compound; space group; system; method; remark; result
Co(CO)3(NO) adsorbed on bare Ir(111); -; coverage 0.98 per nm², intact; r2SCAN+rVV10 in VASP; "this method missed its lab check; at best metastable, as a reacted form is lower in r2SCAN+rVV10"; ΔE_ads (negative means binding) -3.68 eV
dissociative ionization of gas-phase PbS2 by electron impact to give PbS⁺ + S + 2e⁻; -; -; PBE0-D3(BJ)//ωB97X-D3(BJ); not checked against measurements; thermochemical threshold E_th(0 K) 10.60 eV
Σ21 (111) twist grain boundary in fluorite NiSi2; -; -; DFT (PBEsol); not checked against measurements; ideal work of separation 1.68 J/m^2
wurtzite AlN with B on 4.17% of the cation sites; -; (0001) film at -3% biaxial strain, one quasi-random Al46B2N48 cell; DFT (r2SCAN); not checked against measurements; "κ_⊥ (static, perpendicular to c, fixed strain) 7.51; ε_zz (static, z ∥ c) at constant strain 8.93"
a 6-atom Bi cluster on bare monoclinic HfO2(-111); -; lowest flat-lying form; r2SCAN+rVV10; the flat form isn't level; "shortest Bi-Bi distance in the cluster 2.85 Å; nearest-neighbour distance to surface O 2.18 Å; net Bader charge of the cluster 0.35 e; μ_spin(cluster), Hirshfeld 0.0 Bohr magnetons; adhesion energy relative to the free cluster frozen in its supported geometry (positive = bound) 3.32 eV"
Hf–N bond cleavage in Hf(OH)3-NHHf(OH)3 (a cluster model of an oxidized hafnium nitride surface) by HF in aqueous solution; -; 3 additional explicit water molecules, 1 M etchant, pathway in which the metal first binds the incoming group; ωB97M-V/SMD//B3LYP-D4; "this method missed its lab check; rough, as its top isn't a saddle; the metal has fewer neighbors than in many solids, so may react far more easily than its film; the metal may hold too few waters; ωB97M-V's barriers on metals are below measured ones; forms with a further bridge, which can be much lower, were left out"; "gas-phase ΔE_el part of the activation Gibbs energy at 25 °C 79.1 kJ mol⁻¹; continuum solvation contribution to the Gibbs energy of activation at 25 °C -9.3 kJ mol⁻¹; zero-point correction to the Gibbs free energy barrier at 25 °C -15.6 kJ mol⁻¹; thermal enthalpy contribution to ΔG‡ at 25 °C 4.7 kJ mol⁻¹; ΔG‡ − ΔH‡ at 25 °C (entropic term, −TΔS‡) -12.2 kJ mol⁻¹"
Rh7Lu4Ge6; Im-3m, #229; relaxed using the r2SCAN functional; HSE06 + Boltzmann transport with a constant relaxation time; "the same calculation in r2SCAN missed its lab check on Hall coefficients for a constant mean free path; the mean Hall coefficient's sign depends on the scattering that is assumed"; initial slope dρ_H/dB of the ordinary Hall resistivity at 295 K (negative if electron-like) -0.631 ×10⁻¹⁰ m³/C
α-quartz SiO2; -; H_i, charge 0, spin 1/2, about C2 symmetry, nucleus: Si with 4 O at 1.61 Å, 3.62 Å from the atom with the most spin, mean of 2 alike; hybrid DFT (HSE06); "this charge is never the stable one; the isotropic part lacks core polarization"; "²⁹Si a_iso -2.85 MHz; ²⁹Si anisotropic hyperfine parameter b (with A∥ = a + 2b) -0.43 MHz"
lone antimony adatom on suspended monolayer 1H-MoS2 with one Mo vacancy and its entire first S coordination shell of six atoms also vacant; -; adsorbed state, 74-atom supercell of the sheet; HSE06+rVV10 on r2SCAN+rVV10 geometries; -; "highest occupied molecular orbital (HOMO) energy with respect to the vacuum on the atom's side of the sheet -5.88 eV; absolute LUMO level on the vacuum scale, atom side -5.39 eV"
O at the asymmetric 61.9° grain boundary (1 -5 5)/(-7 -1 1) (Σ17) in bcc Mo; -; minimum-energy arrangement found, solute density 2.82 atoms nm⁻²; DFT (r2SCAN); "the solute changed the boundary's structure; a lower structure may exist"; "closest O-Mo approach 2.00 Å; average Bader charge of the oxygen solutes -1.20 e; average Voronoi volume of the O solute atoms 11.8 Å^3"
planar-constrained hexagonal h-GaN with 12.5% of the cations replaced by Ca and 12.5% by Ti; -; stress-free, Ga36Ca6Ti6N48 SQS supercell, one configuration; HSE06 on r2SCAN+rVV10 geometries; not checked against measurements; relative energy with respect to the wurtzite phase 311.3 meV per formula unit
uncovered (111) face of CoSi2 with a terminal silicon–cobalt–silicon trilayer; -; "surface Si atom (bonded to 2 Co and 3 Si, and to F of the adsorbate; level with the adsorbate-free surface's top heavy atom) beside reacted F2 (split into 2 × F (on Si)), adsorption density 0.91 nm⁻²"; RPBE ΔSCF on r2SCAN+rVV10 geometries; "its lab check passed, but had no case like this; other products may be lower"; "Si 2p3/2 XPS peak position on a Fermi-referenced binding-energy scale calibrated with one measured line 99.88 eV; ΔE_B(Si 2p3/2) relative to the substrate line 0.38 eV"
amorphous Si3N4 with 4.3 NH2 and 4.3 NH per nm²; -; "reaction MoO2Br2 → MoO2Br2* (in which the surface's Si-N bond parts) at a full inhibitor layer of acetylacetone (enol) (bound by Hacac + NH2* → C5H7O2* + NH3; 3.4 per nm²), less one molecule per cell,, 1.16 nm² cell"; r2SCAN+rVV10; "an unconfirmed saddle; one patch of a glass that a learned potential made; the slab has a lower form"; "O–Si distance between the reacting atoms in the transition state 1.77 Å; Si–N distance between the reacting atoms in the transition state 2.38 Å; Mo–N distance between the reacting atoms in the transition state 2.10 Å"
gas-phase dissociative ionization e⁻ + TaCl4(StBu) → TaCl4⁺ + StBu + 2 e⁻; -; -; r2SCAN-D4//ωB97X-D3(BJ); not checked against measurements; thermochemical threshold E_th(0 K) 9.81 eV
rearranged form of fluorinated rutile TiO2(110), with terminal F and bridging F, after replacing 3.5 O per nm² by 2 F each; -; reaction O(surface) + F2(g) → 2 F(surface) + 1/2 O2(g), lateral cell area of 1.15 nm²; RPBE//r2SCAN+rVV10; "not checked against measurements; a rebuilt layer, which a real surface needn't reach; sensitive to the slab's thickness"; mean differential reaction energy over the range from zero to this coverage -3.71 eV
Si; -; H_i–O_i complex, charge +1, Cs symmetry, local vibrational mode: the highest of 4, an asymmetric Si-H-Si stretch; DFT (r2SCAN); rough, as the stretch pulls hard on its neighbours; "harmonic vibrational frequency 1949 cm-1; harmonic vibrational frequency (64-site supercell, single k-point) 1933 cm-1; harmonic frequency with the defect's H replaced by D 1389 cm-1"
aqueous conversion of [BiCl3(H2O)3] (octahedral, singlet) to [BiCl3(H2O)] (seesaw, singlet); -; equation balanced using liquid H2O; ωB97M-V/SMD//B3LYP-D4 with no outer waters; not checked against measurements; standard-state Gibbs free energy change (25 °C) -11.3 kJ mol⁻¹
beta-Ga2O3; C2/m, #12; Zn_Ga, q = -1 defects at 1x10^20 cm^-3 on fourfold (tetrahedral) Ga sites, ignoring scattering from mobile carriers; PBEsol (partly with r2SCAN force constants) + T-matrix and Boltzmann transport; "the same calculation in r2SCAN missed its lab check on dopants that give free carriers; the defect's scattering is probably a little low"; "average rate of phonon scattering by defects at 1.5 THz 0.48 ns⁻¹; average rate of phonon scattering by defects at 2 THz 2.1 ns⁻¹; average rate of phonon scattering by defects at 3 THz 10 ns⁻¹; average rate of phonon scattering by defects at 4 THz 22 ns⁻¹; average rate of phonon scattering by defects at 6 THz 40 ns⁻¹"
free-standing monolayer 1T-PtSe2 with one Pt vacancy; -; supercell containing 47 atoms, periodic in-plane; r2SCAN+rVV10; -; "highest filled level relative to the vacuum (upper face) -5.44 eV; lowest empty level relative to the vacuum (upper face) -4.60 eV"
Pca2_1 Hf0.5Zr0.5O2 (111) slab in vacuum (2 cation layers); -; polarized along c, alternating planes of hafnium and zirconium, 4 oxygen per 45 Å² of each face exchanged for 2 fluorine apiece; one-shot HSE06 on r2SCAN+rVV10 orbitals and geometries; not checked against measurements; energy of the parent bulk crystal relative to the bulk monoclinic (P21/c) phase 66.1 meV per cation
amorphous phase of In-Ga-Zn-O with 1:1:2 cation stoichiometry; -; "O atom (bonded to 1 Ga and 2 Zn; 3.41 Å from the defect) at an O vacancy holding one H (charge -1; as H on metal; the missing O was bonded to 2 In and 2 Zn; nearest metals Zn at 1.6 Å, In at 1.9 Å, Zn at 2.3 Å, In at 2.8 Å and Zn at 3.5 Å)"; DFT (r2SCAN); "not checked against measurements; a learned potential made the glass; metals trap two of the electrons, and in HSE06 such forms are almost never as stable as charge +1; without the cell's charged background, about 0.2 eV higher per unit of positive charge; with the core hole its sign may differ"; "ΔE_B(O 1s, initial state) with respect to the pristine-film O average -0.27 eV; initial-state contribution to the O 1s binding energy shift, referenced to the same atom with no defect present -0.10 eV"
two-atom system of uncharged O and S in free space; -; lowest state found, classical two-body scattering using the repulsive portion of V(R), COM collision energy; scalar-relativistic r2SCAN; not checked against measurements; "momentum-transfer cross section at 100 eV 1.99 Å²; momentum-transfer cross section at 300 eV 1.17 Å²; momentum-transfer cross section at 1000 eV 0.483 Å²; momentum-transfer cross section at 3000 eV 0.192 Å²"
TiB2; P6/mmm, #191; interstitial O (O_i) diffusion, highest saddle point for diffusion in the (001) plane, O coordinated by 2 B; DFT (r2SCAN); -; "ħω of O (softer of two modes perpendicular to the path, fixed host) 95 meV; higher O vibrational frequency ħω normal to the jump path in a rigid host lattice 100 meV"
O-for-B substitution in a suspended h-BN monolayer; -; -; r2SCAN+rVV10+SOC; "the same atoms are lower as another defect; such values missed their lab check"; "(+/0) thermodynamic transition level above the valence band edge -0.24 eV; Fermi-level position of the +1/0 charge-state transition, with the vacuum level as zero -6.28 eV; (0/-) thermodynamic transition level above the valence band edge 3.06 eV; Fermi-level position of the 0/-1 charge-state transition, with the vacuum level as zero -2.98 eV"
amorphous InGaZnO4 surface with an OH density of 6.9 nm⁻²; -; "reaction O-Mg(C5H5)* + H2O → O-Mg(OH)* + CpH (co-reactant's ligand exchange; following O-H* + MgCp2 → O-Mg(C5H5)* + CpH; the grafted Mg is bonded to one O and one OH of the surface), 1.16 nm² slab cell"; r2SCAN+rVV10; "not checked against measurements; one patch of a glass that a learned potential made"; "E_ads of the unreacted molecule (negative = bound) -1.11 eV; reaction energy with both reactants and products at infinite separation 0.31 eV; reaction energy from separated reactants to separated products, best site found -0.10 eV; energy change from separated reactants to products still adsorbed on the surface -0.55 eV; energy required to desorb the gaseous product 0.86 eV"
amorphous In-Ga-Zn oxide (In:Ga:Zn = 1:3:2); -; "Ga atom (bonded to 4 O; 2.47 Å from the defect) at an O vacancy holding one H (charge -1; as H on metal; the missing O was bonded to 1 In, 1 Ga and 1 Zn; nearest metals Zn at 1.8 Å, In at 2.3 Å, Ga at 2.8 Å, Zn at 3.2 Å and Ga at 3.5 Å)"; LAK on r2SCAN geometries; "such values missed their lab check; a learned potential made the glass; metals trap two of the electrons, and in HSE06 such forms are almost never as stable as charge +1; includes a lasting rearrangement of the glass"; NQCC C_Q for Ga-71 21.0 MHz
zircon-type HfSiO4; -; Si_Hf, charge-state-specific ground-state geometry; hybrid DFT (HSE06); not checked against measurements; "charge-state -2 relaxation volume, Fermi level pinned to the valence band edge 10.6 Å^3; relaxation volume of the defect with charge -2, electron chemical potential at the CBM 2.7 Å^3; ∂E^f/∂ε_biax, (001) plane, tensile ε > 0, q = -2, E_F = VBM -182 meV/%; rate of change of the formation energy with uniaxial-stress tensile strain along [100], q = -2, Fermi energy at the valence band edge, lowest value over orientations -92 meV/%; maximum strain derivative of the defect formation energy over orientations, uniaxial tension along [100], charge state -2, Fermi level at the VBM -81 meV/%"
OH-terminated amorphous Al2O3 (7.2 OH nm⁻²); -; "F atom (bonded to Hf; one of 3 alike) of intact adsorbed HfF4, adsorption density 0.90 nm⁻²"; r2SCAN on r2SCAN+rVV10 geometries; "one small patch, and a learned potential made the glass; the surface is metastable, as it has a lower form; a bond of the surface opens"; "ground-state Bader charge of F -0.70 e; Bader atomic charge q(F) in the core-hole final state, hole charge counted 0.05 e; core-hole-induced increase in the adsorbate's Bader electron count (overestimates CT) 0.16; range of initial-state F 1s core-level shifts among like atoms (max − min) 0.42 eV"
a-HfO2 on a-In3GaZn2O8; -; "Hf atom (bonded to 7 O at 2.05 to 2.37 Å; 5.8 Å into the amorphous HfO2 from the interface) in a stack"; hybrid DFT (HSE06); one small model of the interface; ground-state IAO charge of Hf 1.53 e
Sn-substituted Hf0.5Zr0.5O2 (monoclinic, P21/c) with a Sn cation fraction of 18.8%; -; stress-free, Hf13Zr13Sn6O64 SQS supercell, one configuration; HSE06 on r2SCAN+rVV10 geometries; not checked against measurements; "ΔE_HOMO relative to the polar Pca2_1 phase, aligned at the anions 0.08 eV; conduction-band-minimum shift from the polar Pca21 phase's value, anion-aligned -0.11 eV"
an O vacancy with 2 N in place of 2 O beside it near the interface of amorphous SiO2 on amorphous InGaZnO4 (model 2); -; 2.3 Å into the amorphous InGaZnO4 from interface 1; DFT (r2SCAN); "one site in one model; the glass itself may hold the carrier; a nearby site is lower; a lower state of another sort isn't counted; the defect moves or rebonds away from this site; includes a wider rearrangement of the stack; an unsure charge correction; its depth differs with its charge; the same calculation in HSE06 missed its lab check"; (+4/0) charge transition level above the a-InGaZnO4 VBM 1.46 eV
gaseous Mn(dmamp)2; -; dmamp: 1-dimethylamino-2-methyl-2-propoxo; PBE0-D3(BJ); -; "coordination bond length Mn-O, central atom to ligand 1.911 Å; coordination bond length Mn-N, central atom to ligand 2.328 Å; IAO charge on the central Mn 1.30 e; q_Bader(Mn), central atom 1.41 e"